Computed values

compound, system, theory, remark, ionisation energy (mean of both faces) [eV], electron affinity (mean of both faces) [eV], calculated band gap (counting any surface states) [eV]
"cubic MgO (110) slab model (rock salt, Fm-3m, 10 cation layers, no substrate)", "2×2 slab, coverage of 5 HF per 50 Å² on each face", one-shot HSE06 on r²SCAN+rVV10 orbitals and geometries, not checked against measurements; some molecules are loosely bound and turn easily; sensitive to the arrangement of H; the k-mesh can miss a band edge, 8.64, 1.89, 6.7